At the rVV10 level, the (11-20) facet of hexagonal ZnKP (P63/mmc, #194) (4.0 Å slab) shows a computed Eg^dir of 1.204 eV.
At the DFT-r2SCAN level, a neutral In-site vacancy (next to 3 P and 1 Sb) in trigonal In4P2AsSb (P3m1, #156) (32-atom simulation cell) (remark: doubtful: the moment doesn't fit the electron count, so bands are partly filled on this k-mesh) shows a total spin moment ms of the cell of 1.222 μB and a maximum local spin moment of 0.246 μB.
According to DFT-PBEsol, a Ge atom occupying an As lattice site in trigonal HfBaAs2O8 (P-3, #147) (substituted fraction x = 1/6) has a total spin moment ms of the cell of 1 μB and a maximum local spin moment of 0.408 μB.
At the TM level, the (001) surface of WIr2Al8 (Immm) (5.5 Å film) shows a work function Φ of 4.5 eV.
At the DFT-PBEsol level, Mg substituting for Nb in NbO (Pm-3m) (1 in 12) shows a DOS near EF (about ±0.4 eV) of 0.372 states/eV per atom.
At the rVV10 level, a neutral S self-interstitial in trigonal Pt5S3Se6Te (P3m1, #156) (45-atom simulation cell) shows a DOS near EF (about ±0.4 eV) of 0.278 states/eV per atom.
According to BEEF-vdW, hexagonal Ni2SrGe (P63/mmc, #194) has a DOS near EF (about ±0.4 eV) of 0.619 states/eV per atom.
At the DFT-r2SCAN level, a neutral Sc-site vacancy (5-fold site) in rhombohedral Sc8As3PTe3 (R-3m, #166) (30-atom simulation cell) (remark: doubtful: the average over energy may be far from the value at the Fermi level itself, and can even change the other way) shows a DOS near EF (about ±0.4 eV) of 0.533 states/eV per atom.
At the DFT-HSE06 level, a (110) slab of PtRu3GeSi3 (thickness ~11 Å, Pb replacing the outermost Si atoms) (remark: doubtful) shows a DOS near EF (about ±0.2 eV) of 0.285 states/eV per atom.
At the mBEEF level, a neutral As-site vacancy (next to 2 B and 2 Ga) in orthorhombic Ga3B2As5 (Imm2, #44) (50-atom simulation cell) shows a total spin moment ms of the cell of 1 μB and a maximum local spin moment of 0.233 μB.
According to TM, the (11-20) facet of trigonal Pd2ZrLaSb2 (P-3m1, #164) (9.1 Å slab) has a DOS near EF (about ±0.2 eV) of 0.720 states/eV per atom.
According to PBEsol+D3(BJ), a neutral Hg vacancy (site 3 of 3) in CdHg5S6 (P1) (24-atom cell, from the pure elements) (remark: doubtful: it includes the strain energy of another functional's geometry) has a formation enthalpy of 2.6 eV.